Compound & System & Method & Remark & Result \\
\hline
a free-standing (110) film of 5 cation layers cut from cubic (Fm-3m) HfO2 & bare, held to its symmetry & one-shot HSE06 on r2SCAN+rVV10 orbitals and geometries & not checked against measurements; keeps its phase only while its symmetry is held; the k-mesh can miss a band edge & ionisation energy (mean of both faces) 5.66 eV; electron affinity (mean of both faces) 1.30 eV; theoretical band gap (counting any surface states) 4.36 eV \\
unsupported (111) nanosheet comprising 3 cationic layers of orthorhombic Pca21-ZrO2 & bare slab, polar direction along c & one-shot HSE06 on r2SCAN+rVV10 orbitals and geometries & this method missed its lab check; the k-mesh can miss a band edge & ionisation energy (from the bulk band edge, polarization's positive face) 7.67 eV; ionisation energy (from the bulk band edge, polarization's negative face) 8.44 eV \\
antipolar o-Hf0.5Zr0.5O2 (100) film (Pbca, freestanding, 7 cation layers thick) & bare slab with cations ordered in alternating Hf and Zr planes, Miller indices for a 10.0 × 5.2 × 5.1 Å cell & one-shot HSE06 on r2SCAN+rVV10 orbitals and geometries & not checked against measurements; the k-mesh can miss a band edge & ionisation energy (face with the higher vacuum level) 8.22 eV; ionisation energy (face with the lower vacuum level) 8.08 eV; electron affinity (face with the higher vacuum level) 3.03 eV; electron affinity (face with the lower vacuum level) 2.90 eV; theoretical band gap (counting any surface states) 5.18 eV \\